According to rev-vdW-DF2, TiBr<sub>4</sub> on Si-terminated C54 TiSi<sub>2</sub>(111) with preadsorbed N(CH<sub>3</sub>)<sub>2</sub> (3.7 nm⁻²) (1.36 nm² cell) (remark: an adsorbed state may be short-lived) has a r<sub>max</sub>(Ti–Br), adsorbate-internal bonds of 2.38 Å.